First-principles data

compound  symmetry  case  functional  remark  result
triclinic Mo1 S4 Ta1  No. 1  neutral sulfur-site vacancy (site 4 of 4), 36-atom cell  HSEsol  -  mean density of states in a window of roughly ±0.4 eV centred on EF 0.255 states/eV per atom
hexagonal Si1 Sn2 Ti3 Zr3  No. 189  hafnium at the zirconium position, 1 in 9  GAM  -  mean density of states in a window of roughly ±0.4 eV centred on EF 0.600 states/eV per atom
Pt4GaSn  P4/mmm  neutral Sn vacancy, 24-atom cell  HSE03  -  mean density of states in a window of roughly ±0.4 eV centred on EF 0.332 states/eV per atom
tetragonal Pb1 Pt5 Si1  No. 123  -  HSE06  -  mean density of states in a window of roughly ±0.4 eV centred on EF 0.144 states/eV per atom
hexagonal Ni1 Si1 Ta1  No. 189  neutral tantalum-site vacancy, 27-atom cell  r²SCAN+rVV10  -  mean density of states in a window of roughly ±0.4 eV centred on EF 0.538 states/eV per atom
monoclinic Ba1 Mg11 Zn1  No. 12  neutral interstitial magnesium, 52-atom cell  MS-B86bl  -  mean density of states in a window of roughly ±0.4 eV centred on EF 0.422 states/eV per atom
orthorhombic Au4 Ba3 Mg4  No. 71  neutral barium-site vacancy (14-fold site), 33-atom cell  HSEsol  -  mean density of states in a window of roughly ±0.4 eV centred on EF 0.436 states/eV per atom
tetragonal Al2 Ir3 Mn1  No. 123  -  PBEsol+SOC  -  mean density of states in a window of roughly ±0.4 eV centred on EF 0.433 states/eV per atom; maximum local spin moment 3.373 μB; largest orbital moment magnitude on any atom 0.049 μB
BaMgAg  I4/mmm  -  MGGAC  -  mean density of states in a window of roughly ±0.4 eV centred on EF 0.768 states/eV per atom
tetragonal Co2 In1 U2  No. 127  yttrium at the uranium position, 1 in 12  r2SCAN  -  mean density of states in a window of roughly ±0.4 eV centred on EF 1.496 states/eV per atom
tetragonal Mg1 Pd2 Zn1  No. 139  neutral magnesium-site vacancy, 32-atom cell  HISS  -  mean density of states in a window of roughly ±0.4 eV centred on EF 0.195 states/eV per atom
In3S4  I41/amd  Zn substituting for In (6-fold site), 1 in 12  PBEsol+D3(BJ)  -  mean density of states in a window of roughly ±0.4 eV centred on EF 0.280 states/eV per atom
B2 ruthenium monosilicide  -  manganese at the ruthenium position, 1 in 16  PBEsol  -  mean density of states in a window of roughly ±0.4 eV centred on EF 0.170 states/eV per atom
trigonal NpH3 (neptunium trihydride)  No. 164  neutral hydrogen-site vacancy (site 1 of 3), 48-atom cell  r2SCAN  -  mean density of states in a window of roughly ±0.4 eV centred on EF 0.326 states/eV per atom; net magnetic moment of the simulation cell (spin only) 0.001 μB; maximum local spin moment 3.758 μB
tetragonal B2 Mn1 W2  No. 127  rhenium at the manganese position, 1 in 6  r²SCAN+rVV10  not the ground state  mean density of states in a window of roughly ±0.4 eV centred on EF 0.368 states/eV per atom; spin polarisation in the vicinity of the Fermi level -7.07 %; net magnetic moment of the simulation cell (spin only) 11.89 μB; maximum local spin moment 2.485 μB
CaY2Cu2Al7  C2/m  neutral Y vacancy, 36-atom cell  HSE06  -  mean density of states in a window of roughly ±0.4 eV centred on EF 0.321 states/eV per atom